First-principles data

Q: What does PBEsol give for W2CuCaO8 (space group P-1)?
A: The highest spin moment of any atom is 0.597 μB.

Task: estimate the HSE12 result for a (11-20)-oriented film of Cu4ScP2 (thickness: approx. 8 Å, indexing: ordered cell, substitution: Co for outermost Cu).
Answer: highest spin moment of any atom 1.977 μB

Q: What does PBEsol give for a (110) slab of FeTa5 (space group P4/mmm) (t_film = 4.5 Å)?
A: The highest spin moment of any atom is 0.000 μB.

Task: estimate the rVV10 result for the neutral Sn vacancy (Vac_Sn) (site 3 of 4) in Sn4VS5Se5 (space group P3m1) (simulation box of 45 atoms) (remark: doubtful: the cells may differ in a second way, such as a distortion that only some of them made, so their differences needn't come from the stated change).
Answer: highest spin moment of any atom 1.448 μB

Q: What does LDA+U give for a sheet of MnAs2F12 (space group P-1) (1 layer)?
A: The highest spin moment of any atom is 4.630 μB.

Task: estimate the HSEsol result for neutral antisite Mg on the Fe sublattice (MgFe) in Fe3Mg2P (space group R-3m) (simulation box of 24 atoms) (remark: not the ground state).
Answer: highest spin moment of any atom 2.821 μB

Task: estimate the r2SCAN result for europium(III) vanadate (space group I41/a).
Answer: highest spin moment of any atom 6.035 μB

Task: estimate the r2SCAN+SOC result for a (11-20) slab of MnNaRb2H6 (space group P-3m1) (t_film = 5.9 Å).
Answer: highest spin moment of any atom 2.099 μB and magnitude of the largest atomic orbital magnetic moment 0.012 μB

Q: What does HSE06 give for the (010) surface of Y2CrMnO6 (space group P21/c) (11.3 Å film) (remark: not the ground state)?
A: The highest spin moment of any atom is 3.434 μB.

Q: What does DD-PBE0 give for MgZnV2O6 (space group Amm2)?
A: The highest spin moment of any atom is 1.026 μB.

Task: estimate the PBEsol result for a (100) slab of NiCuSrF6 (space group C2) (t_film = 8.1 Å).
Answer: highest spin moment of any atom 1.686 μB

Task: estimate the PBEsol result for ZnGdPO (space group R-3m).
Answer: highest spin moment of any atom 6.834 μB

Task: estimate the mBEEF result for HfMnAs2O8 (space group I-4m2) (remark: not the ground state).
Answer: highest spin moment of any atom 4.622 μB

Experimentally, NiTiO3 (R-3) has an ordered moment of 2.2 μB (trigonal, for Ni, 4.2 K).
Task: estimate the r2SCAN+rVV10 result for ilmenite nickel titanium trioxide (remark: not the ground state).
Answer: highest spin moment of any atom 1.653 μB

Q: What does PBEsol give for the (11-20) surface of KUF6 (space group R-3) (7.7 Å film)?
A: The highest spin moment of any atom is 0.825 μB.

Task: estimate the PBEsol+SOC result for a (110) slab of AuPdV (space group I4mm) (t_film = 3.9 Å) (remark: doubtful).
Answer: highest spin moment of any atom 1.070 μB

Task: estimate the HISS result for AlTi3Mg2S8 (space group R-3m).
Answer: highest spin moment of any atom 0.884 μB

Task: estimate the r2SCAN+rVV10 result for ReSi11N16 (space group P1).
Answer: highest spin moment of any atom 0.479 μB

Q: What does HSE06 give for the neutral Li self-interstitial (Li_i) in lithium indium pyrophosphate (space group P21) (simulation box of 44 atoms) (remark: doubtful)?
A: The highest spin moment of any atom is 0.254 μB.

Task: estimate the HSE06 result for Os on the Ru site (OsRu) in RuPdF6 (space group R-3) (site fraction 1/4).
Answer: highest spin moment of any atom 1.774 μB

Q: What does HSE06 give for a (001) slab of GdFeO3-type bismuth manganese trioxide (t_film = 10.8 Å)?
A: The highest spin moment of any atom is 3.518 μB.

Task: estimate the LDA+U result for CrCdF6 (space group R-3).
Answer: highest spin moment of any atom 1.910 μB

Q: What does r2SCAN give for CrLaCl2F4 (space group I4/mmm)?
A: The highest spin moment of any atom is 2.539 μB.

Q: What does HSE06 give for VCa6S4O4 (space group I4/mmm)?
A: The highest spin moment of any atom is 1.026 μB.